optB88-vdW predicts that Mg2HfZrCo2Ga2 (space group P-4m2) (on the lattice of Mg2HfZrRh2Ga2) has a net magnetic moment of 0.19 μB per atom.

PBEsol+SOC predicts that Ag2MnF6 (space group C2/m, No. 12) has a net magnetic moment of 0.33 μB per atom.

r2SCAN gives copper sulfate (space group I-4, No. 82) (remark: doubtful: the cells may be in different spin or electronic states, so their differences needn't come from the stated change) a net magnetic moment of 0.17 μB per atom.

LAK gives TlTiSe2 (space group C2/c, No. 15) a net magnetic moment of 0.25 μB per atom.

r2SCAN gives CoPt2Cu3 (space group Pmmm, No. 47) (+1.5% biaxial strain in the (001) plane) a net magnetic moment of 0.43 μB per atom.

HSE06 predicts that In2CuVS4 (space group Amm2, No. 38) has a net magnetic moment of 0.25 μB per atom.

PBEsol predicts that Fe2Sn (space group P-3m1, No. 164) has a net magnetic moment of 1.51 μB per atom.

TASK gives Mn4VFeSi2N2 (space group I422, No. 97) a net magnetic moment of 1.18 μB per atom.

PBEsol+SOC predicts that V4Mn5O12 (space group C2/c, No. 15) has a net magnetic moment of 1.45 μB per atom.

r2SCAN gives MnNi7 (space group I4/mmm, No. 139) a net magnetic moment of 1.03 μB per atom.

vdW-DF predicts that Fe7Ir (space group I4/mmm, No. 139) has a net magnetic moment of 2.19 μB per atom.

HISS predicts that MgVF6 (space group C2/m) (C2/m order with 100% unlike pairs) has a net magnetic moment of 0.12 μB per atom.

PBEsol+SOC gives SmB5C (space group P4mm) (+1% biaxial strain in the (001) plane) a net magnetic moment of 0.84 μB per atom.

vdW-DF2 predicts that Mn6NiAs2 (space group P-62m, No. 189) (remark: doubtful) has a net magnetic moment of 0.23 μB per atom.

optB88-vdW gives Fe4NiGa2 (space group R-3m) (-0.75% biaxial strain in the (0001) plane) a net magnetic moment of 1.17 μB per atom.

HSE12s predicts that BaEu2Cu6Al3 (space group C2/m, No. 12) (+1.2% biaxial strain in the (010) plane) has a net magnetic moment of 1.27 μB per atom.